First-principles data

formula, symmetry, case, method, remark, result
Nb2Mo3, "R-3m, #166", -, TM, -, "near-Fermi-level density of states (DOS, window half-width ≈ 0.2 eV) 0.566 states/eV per atom"
PdAg, P-6m2, -, GGA-PBEsol, -, "near-Fermi-level density of states (DOS, window half-width ≈ 0.2 eV) 0.473 states/eV per atom; average Fermi velocity 6.797 10⁵ m/s; unscreened plasma energy averaged over polarisation directions 6.445 eV; ħω_p,ab 6.693 eV; Drude ħω_p (c-axis component) 5.918 eV; bulk resistivity × MFP, directional mean 8.740 10⁻¹⁶ Ω m²"
CdCu2Zn4, "I4/mmm, #139", -, PET-OMAD-S (machine-learned potential), -, arithmetic mean of the Voigt and Reuss shear moduli 22.01 GPa; Young's modulus E in the Hill approximation 61.45 GPa; C11 127.6 GPa; C12 106.6 GPa; C13 59.43 GPa; C33 178.3 GPa
Mg6Se4TeS, "Cm, #8", -, PET-OMat-S (machine-learned potential), -, lowest Γ-point phonon frequency excluding acoustic modes (imaginary reported as negative) 40.33 cm⁻¹
TiIrCuGa, "F-43m, #216", -, GGA-PBEsol, -, lowest Γ-point phonon frequency excluding acoustic modes (imaginary reported as negative) 104.4 cm⁻¹
SrZn2SnGe, "I4mm, #107", -, HISS, -, "near-Fermi-level density of states (DOS, window half-width ≈ 0.2 eV) 0.161 states/eV per atom"
BiO2, "C2/c, #15", -1.6% uniaxial strain along [100], vdW-DF3-opt2, -, strain energy per atom 1.692 meV/atom; uniaxial stress (tension positive) -2.203 GPa
BaSn2Te3, "P-3m1, #164", -, r²SCAN, without LO-TO splitting, maximum zone-center phonon frequency (no LO-TO splitting) 132 cm⁻¹
IrPd3Zn4, "P4/mmm, #123", -, r2SCAN-L, -, "near-Fermi-level density of states (DOS, window half-width ≈ 0.2 eV) 0.253 states/eV per atom"
In2AlN3, "P63mc, #186", -, r²SCAN, -, lowest Γ-point phonon frequency excluding acoustic modes (imaginary reported as negative) 53.83 cm⁻¹; isotropic average of the lattice thermal conductivity tensor at room temperature 54.56 W m⁻¹ K⁻¹; 300 K lattice thermal conductivity (LTC) transverse to the c axis 62.37 W m⁻¹ K⁻¹; lattice thermal conductivity parallel to c (300 K) 38.96 W m⁻¹ K⁻¹; lattice thermal conductivity (κxx + κyy + κzz)/3 at room temperature with one isotope per element 54.97 W m⁻¹ K⁻¹
In4GaP3Sb2, "R3m, #160", +0.8% biaxial strain in the (11-20) plane, SOGGA, -, strain energy per atom 1.076 meV/atom; average in-plane stress (σxx + σyy)/2 (tensile > 0) 0.836 GPa
Mg2HgZn2Te5, R3m, at 2 GPa, HSE, -, calculated band gap 1.57 eV
TiCl4, "I-42m, #121", -, r2SCAN+D3(BJ), -, lowest Γ-point phonon frequency excluding acoustic modes (imaginary reported as negative) 62.21 cm⁻¹
SnSiC, "P-3m1, #164", -1.5% uniaxial strain along [1-100], SevenNet-0 (machine-learned potential), without LO-TO splitting, maximum zone-center phonon frequency (no LO-TO splitting) 1215 cm⁻¹
HfZrSi, "P63/mmc, #194", -, r2SCAN+rVV10, -, V/N 18.4 Å³ per atom
NaScW2O8, "I-4, #82", -, GGA-PBEsol, -, static dielectric constant ε0 20.1
Ba2CuO3, "Immm, #71", "+1% uniaxial strain along [001], other dimensions held", r²SCAN, -, lowest Γ-point phonon frequency excluding acoustic modes (imaginary reported as negative) 87.81 cm⁻¹
YScCuNi, "F-43m, #216", -, r²SCAN, -, mass density 5.873 g/cm^3; mean NN distance 2.865 Å; unit cell dimension a 6.617 Å; average Cu-site bond length (8 nearest neighbors) 2.865 Å
CdZn4SeTe4, R3m, +1.2% biaxial strain in the (10-10) plane, GGA-PBEsol, -, V/N 28.3 Å³ per atom
NaBTiO4, I-4, -, r²SCAN, -, V/N 12.6 Å³ per atom
Ca3InO, "Pm-3m, #221", at 4 GPa, MACE-MPA-0 (machine-learned potential), -, V/N 22.1 Å³ per atom
Cs3LaY2S6, "Cm, #8", -, r²SCAN, without LO-TO splitting, maximum zone-center phonon frequency (no LO-TO splitting) 263 cm⁻¹
MgLiCuSnSe4, "I-4, #82", -, MS1, -, ΔEf -0.77 eV/atom
ZrTi5AgIn, "Pmm2, #25", -, SevenNet-l3i5 (machine-learned potential), -, arithmetic mean of the Voigt and Reuss shear moduli 21.42 GPa; Young's modulus E in the Hill approximation 60.30 GPa; frequency of the highest optical mode at Γ in the computed cell 207.0 cm⁻¹; ΔE_mix vs. Pm-3 Zr6AgIn and Pm-3 Ti6AgIn 16.82 meV/atom; νH 0.407; polycrystalline longitudinal sound velocity 4.681 km s⁻¹